First-principles data

## tetragonal Al6RhBa (P4/mmm)
r²SCAN results
formation energy: -0.45 eV per atom

## rhombohedral AlLuGa2S6 (R3)
GGA-PBEsol results
remark: without LO-TO splitting
highest zone-center phonon frequency: 363 cm⁻¹

## tetragonal AlB2P2As (I-4m2)
GW (G₀W₀@r2SCAN) results
calculated smallest direct gap: 1.575 eV

## hexagonal Zn2Ir (P-62m)
GGA-PBEsol results
bulk modulus: 169 GPa

## tetragonal Ir3Fe (P4/mmm), +2.25% biaxial strain in the (001) plane, other dimensions held
BEEF-vdW results
net magnetic moment: 0.00 μB per atom

## cubic Mg4SSe3 (Pm-3m), at 9 GPa
GGA-PBEsol results
volume: 17.6 Å³ per atom

## RuPdZnGa (Pmmm)
PET-OMAD-S (machine-learned potential) results
shear modulus (Hill average): 77.20 GPa
Young's modulus (Hill average): 202.2 GPa
Poisson's ratio (Hill average): 0.310
longitudinal speed of sound in a polycrystal: 5.155 km/s
transverse speed of sound in a polycrystal: 2.707 km/s
elastic Debye temperature: 378.5 K

## ZrTiSe3S3 (Pm)
r2SCAN+D3(BJ)-ATM results
remark: doubtful
mean electron effective mass: 0.86 electron masses

## monoclinic AlGaB2N4 (Pm), +3% biaxial strain in the (010) plane
LAK results
volume: 8.8 Å³ per atom

## monoclinic Cd4S3Te (Cm)
PBEsol+D3(BJ) results
mean electron effective mass: 0.09 electron masses

## rhombohedral Hg2Cd2STe3 (R3m)
DFT-LDA results
remark: doubtful: it includes the strain energy of another functional's geometry
formation energy: -0.25 eV per atom

## orthorhombic GeSi5C6 (C222)
GGA-PBEsol results
formation energy: -0.16 eV per atom

## CdBe3SeTe3 (R3m), at 2 GPa
GGA-PBEsol results
volume: 22.7 Å³ per atom

## orthorhombic Ga3Co3Mn3Nb2Ta (Imm2)
MACE-MPA-0 (machine-learned potential) results
transverse speed of sound in a polycrystal: 2.983 km/s
elastic Debye temperature: 417.5 K

## trigonal Zn4SeTe3 (P3m1)
HSE results
calculated band gap: 1.55 eV

## cubic V (vanadium) (Im-3m)
HSE12s+SOC results
calculated band gap: 0.00 eV
lab value: band gap 0 eV (a metal, no gap)